Computed values

compound & symmetry & theory & colour CIELAB (L*) & colour CIELAB (a*) & colour CIELAB (b*) & colour CIELAB (C*) \\
\hline
Hf₃Au₄Ge₂ & P-62m & r2SCAN & 74 & 0.00 & -5 & 5 \\